First-principles data

1. K2NaFeBr6 in Fm-3m, no. 225: HSE06 (remark: not the ground state; doubtful: the result may have an error that comes from the set-up or the analysis) electron effective mass 0.79 mₑ